Calculated properties

## CuMnSb2Y (I-4m2, no. 119)
SevenNet-0 (machine-learned potential) results
remark: not the ground state
polycrystalline shear modulus in the Voigt-Reuss-Hill approximation: 8.48 GPa
Young's modulus (Voigt–Reuss–Hill average): 24.34 GPa
elastic stiffness coefficient c11: 86.67 GPa
elastic stiffness coefficient c12: 72.18 GPa
elastic stiffness coefficient c13: 51.98 GPa
elastic stiffness coefficient c33: 63.97 GPa

## FeTi5 (Cmmm, no. 65)
r²SCAN results
polycrystalline shear modulus in the Voigt-Reuss-Hill approximation: 64.28 GPa
Young's modulus (Voigt–Reuss–Hill average): 166.3 GPa
Poisson's ratio (Voigt–Reuss–Hill average): 0.294
longitudinal sound velocity v_l (polycrystalline): 6.497 km/s
polycrystalline transverse sound velocity: 3.511 km/s
elastic Debye temperature θ_D: 466.2 K

## Be4ZnTe5 (I-4m2)
PET-OMat-S+D3(BJ) (machine-learned potential) results
polycrystalline shear modulus in the Voigt-Reuss-Hill approximation: 35.57 GPa
Young's modulus (Voigt–Reuss–Hill average): 88.63 GPa
elastic stiffness coefficient c11: 111.6 GPa
elastic stiffness coefficient c12: 20.26 GPa
elastic stiffness coefficient c13: 41.84 GPa
elastic stiffness coefficient c33: 92.17 GPa

## PtIr2NiGe4 (Pm)
PET-OMat-S (machine-learned potential) results
polycrystalline shear modulus in the Voigt-Reuss-Hill approximation: 63.05 GPa
Young's modulus (Voigt–Reuss–Hill average): 165.6 GPa
Poisson's ratio (Voigt–Reuss–Hill average): 0.313
longitudinal sound velocity v_l (polycrystalline): 4.355 km/s
polycrystalline transverse sound velocity: 2.271 km/s
elastic Debye temperature θ_D: 301.7 K

## Cr7Ni (Im-3m, no. 229)
PET-OMat-S (machine-learned potential) results
polycrystalline shear modulus in the Voigt-Reuss-Hill approximation: 101.0 GPa
Young's modulus (Voigt–Reuss–Hill average): 262.0 GPa
elastic stiffness coefficient c11: 326.3 GPa
elastic stiffness coefficient c12: 158.5 GPa
elastic stiffness coefficient c44: 114.4 GPa
Poisson's ratio (Voigt–Reuss–Hill average): 0.296

## AgAlY (Imm2, no. 44)
PET-OMat-S (machine-learned potential) results
polycrystalline shear modulus in the Voigt-Reuss-Hill approximation: 38.36 GPa
Young's modulus (Voigt–Reuss–Hill average): 97.86 GPa
Poisson's ratio (Voigt–Reuss–Hill average): 0.276
longitudinal sound velocity v_l (polycrystalline): 4.663 km/s
polycrystalline transverse sound velocity: 2.596 km/s
elastic Debye temperature θ_D: 308.3 K

## LaMnO6Sb (P312, no. 149)
PET-OMat-S (machine-learned potential) results
polycrystalline shear modulus in the Voigt-Reuss-Hill approximation: 54.96 GPa
Young's modulus (Voigt–Reuss–Hill average): 145.2 GPa
elastic stiffness coefficient c11: 241.4 GPa
elastic stiffness coefficient c12: 114.1 GPa
elastic stiffness coefficient c13: 89.59 GPa
elastic stiffness coefficient c33: 171.7 GPa

## Ba2Br2S (R-3m, no. 166), on the lattice of Pb2SBr2
LDA results
polycrystalline shear modulus in the Voigt-Reuss-Hill approximation: 16.63 GPa
Young's modulus (Voigt–Reuss–Hill average): 46.26 GPa
elastic stiffness coefficient c11: 91.98 GPa
elastic stiffness coefficient c12: 47.17 GPa
elastic stiffness coefficient c13: 67.69 GPa

## ClFH4Na6 (C2/m, no. 12)
PET-MAD-S 1.6 (machine-learned potential) results
polycrystalline shear modulus in the Voigt-Reuss-Hill approximation: 17.64 GPa
Young's modulus (Voigt–Reuss–Hill average): 42.19 GPa
Poisson's ratio (Voigt–Reuss–Hill average): 0.196
longitudinal sound velocity v_l (polycrystalline): 5.105 km/s
polycrystalline transverse sound velocity: 3.140 km/s
elastic Debye temperature θ_D: 416.5 K

## Ni5Pd4Pt (C2/m, no. 12)
EAM (force field) results
polycrystalline shear modulus in the Voigt-Reuss-Hill approximation: 51.65 GPa
Young's modulus (Voigt–Reuss–Hill average): 140.4 GPa
Poisson's ratio (Voigt–Reuss–Hill average): 0.359
longitudinal sound velocity v_l (polycrystalline): 4.481 km/s
polycrystalline transverse sound velocity: 2.099 km/s
elastic Debye temperature θ_D: 299.6 K

## AgC2V5 (Immm, no. 71)
PET-MAD-S 1.6 (machine-learned potential) results
polycrystalline shear modulus in the Voigt-Reuss-Hill approximation: 94.36 GPa
Young's modulus (Voigt–Reuss–Hill average): 246.4 GPa
Poisson's ratio (Voigt–Reuss–Hill average): 0.306
longitudinal sound velocity v_l (polycrystalline): 6.999 km/s
polycrystalline transverse sound velocity: 3.702 km/s
elastic Debye temperature θ_D: 543.4 K

## AsGeRu2Sr (Cm, no. 8)
PET-OMAD-S (machine-learned potential) results
polycrystalline shear modulus in the Voigt-Reuss-Hill approximation: 56.84 GPa
Young's modulus (Voigt–Reuss–Hill average): 141.1 GPa
highest Γ-point phonon frequency of the simulation cell: 280.8 cm⁻¹
energy relative to the I4mm ordering: 10.75 meV atom⁻¹
Poisson's ratio (Voigt–Reuss–Hill average): 0.241
longitudinal sound velocity v_l (polycrystalline): 4.638 km/s

## VRuGa (P63/mmc)
PET-OMat-S (machine-learned potential) results
polycrystalline shear modulus in the Voigt-Reuss-Hill approximation: 32.87 GPa
Young's modulus (Voigt–Reuss–Hill average): 93.45 GPa
elastic stiffness coefficient c11: 309.8 GPa
elastic stiffness coefficient c12: 200.8 GPa
elastic stiffness coefficient c13: 82.99 GPa
elastic stiffness coefficient c33: 429.4 GPa

## Co2GaHf2InIr2 (P-4m2, no. 115)
PET-OMat-S (machine-learned potential) results
polycrystalline shear modulus in the Voigt-Reuss-Hill approximation: 62.44 GPa
Young's modulus (Voigt–Reuss–Hill average): 166.1 GPa
elastic stiffness coefficient c11: 277.3 GPa
elastic stiffness coefficient c12: 98.01 GPa
elastic stiffness coefficient c13: 123.5 GPa
elastic stiffness coefficient c33: 220.1 GPa

## CoPd5Ni6 (Pmm2)
MACE-MPA-0 (machine-learned potential) results
polycrystalline shear modulus in the Voigt-Reuss-Hill approximation: 45.60 GPa
Young's modulus (Voigt–Reuss–Hill average): 126.0 GPa
Poisson's ratio (Voigt–Reuss–Hill average): 0.381
longitudinal sound velocity v_l (polycrystalline): 4.857 km/s
polycrystalline transverse sound velocity: 2.130 km/s
elastic Debye temperature θ_D: 304.6 K

## Fe3Te4 (C2/m)
PET-OMat-S (machine-learned potential) results
remark: not the ground state
polycrystalline shear modulus in the Voigt-Reuss-Hill approximation: 43.27 GPa
Young's modulus (Voigt–Reuss–Hill average): 108.4 GPa
Poisson's ratio (Voigt–Reuss–Hill average): 0.253
longitudinal sound velocity v_l (polycrystalline): 4.027 km/s
polycrystalline transverse sound velocity: 2.317 km/s
elastic Debye temperature θ_D: 282.4 K

## CrCu3 (I4/mmm, no. 139)
PET-OMat-S (machine-learned potential) results
polycrystalline shear modulus in the Voigt-Reuss-Hill approximation: 49.51 GPa
Young's modulus (Voigt–Reuss–Hill average): 130.2 GPa
highest Γ-point phonon frequency of the simulation cell: 253.0 cm⁻¹
Poisson's ratio (Voigt–Reuss–Hill average): 0.314
longitudinal sound velocity v_l (polycrystalline): 4.785 km/s
polycrystalline transverse sound velocity: 2.490 km/s

## C3N2TaZr4 (R-3m, no. 166)
PET-OMAD-S (machine-learned potential) results
polycrystalline shear modulus in the Voigt-Reuss-Hill approximation: 153.8 GPa
Young's modulus (Voigt–Reuss–Hill average): 381.1 GPa
elastic stiffness coefficient c11: 436.5 GPa
elastic stiffness coefficient c12: 132.2 GPa
elastic stiffness coefficient c13: 160.0 GPa
elastic stiffness coefficient c33: 409.6 GPa

## layered perovskite strontium orthotitanate
PBEsol results
polycrystalline shear modulus in the Voigt-Reuss-Hill approximation: 80.42 GPa
Young's modulus (Voigt–Reuss–Hill average): 202.0 GPa
Poisson's ratio (Voigt–Reuss–Hill average): 0.256
longitudinal sound velocity v_l (polycrystalline): 6.955 km/s
polycrystalline transverse sound velocity: 3.983 km/s
elastic Debye temperature θ_D: 554.2 K

## In2LaPdSi (I4mm, no. 107)
PET-OMat-S (machine-learned potential) results
polycrystalline shear modulus in the Voigt-Reuss-Hill approximation: 37.88 GPa
Young's modulus (Voigt–Reuss–Hill average): 97.95 GPa
elastic stiffness coefficient c11: 118.7 GPa
elastic stiffness coefficient c12: 50.44 GPa
elastic stiffness coefficient c13: 60.32 GPa
elastic stiffness coefficient c33: 132.9 GPa

## TiNb2Mn3 (P4/mmm)
PET-OMat-S (machine-learned potential) results
polycrystalline shear modulus in the Voigt-Reuss-Hill approximation: 78.73 GPa
Young's modulus (Voigt–Reuss–Hill average): 207.7 GPa
elastic stiffness coefficient c11: 357.4 GPa
elastic stiffness coefficient c12: 110.4 GPa
elastic stiffness coefficient c13: 107.0 GPa
elastic stiffness coefficient c33: 358.1 GPa

## Cu3Ta (Pmmn, no. 59)
EAM (force field) results
remark: doubtful: it relaxed to a cell whose proportions differ from the given one's by over 8%
polycrystalline shear modulus in the Voigt-Reuss-Hill approximation: 58.50 GPa
Young's modulus (Voigt–Reuss–Hill average): 156.2 GPa
highest Γ-point phonon frequency of the simulation cell: 271.8 cm⁻¹
Poisson's ratio (Voigt–Reuss–Hill average): 0.335
longitudinal sound velocity v_l (polycrystalline): 4.390 km/s
polycrystalline transverse sound velocity: 2.187 km/s

## GeS4Sn (P-42c, no. 112)
PBEsol results
polycrystalline shear modulus in the Voigt-Reuss-Hill approximation: 10.82 GPa
Young's modulus (Voigt–Reuss–Hill average): 28.37 GPa
elastic stiffness coefficient c11: 40.30 GPa
elastic stiffness coefficient c12: 7.42 GPa
elastic stiffness coefficient c13: 27.03 GPa

## AsBaK (F-43m, no. 216), on the lattice of KBaSb
LDA results
polycrystalline shear modulus in the Voigt-Reuss-Hill approximation: 9.28 GPa
Young's modulus (Voigt–Reuss–Hill average): 22.41 GPa
elastic stiffness coefficient c11: 33.81 GPa
elastic stiffness coefficient c12: 2.26 GPa
elastic stiffness coefficient c44: 6.40 GPa